Formula; Symmetry; System; Method; Remark; Result
rhombohedral LaAlO3; -; strontium-nitrogen pair (Sr_La–N_O), charge +2, atom: Sr with 11 O at 2.54 to 3.04 Å, 1 N at 2.64 Å and 2 Al at 3.16 to 3.21 Å, part of the defect; PBEsol ΔSCF on r²SCAN geometries; such values missed their lab check, which had only other elements; Sr 3d core-level binding energy shift relative to substitutional Sr on the La site in charge state -1 0.51 eV
tetragonal SrTiO3; I4/mcm; Mg on Ti's site next to interstitial H, charge -1, atom: Sr with 1 H at 2.43 Å and 12 O at 2.57 to 3.00 Å, 2.4 Å from the defect; PBEsol ΔSCF on r²SCAN geometries; such values missed their lab check, which had only other elements; Sr 3d core-level shift relative to the perfect crystal -0.03 eV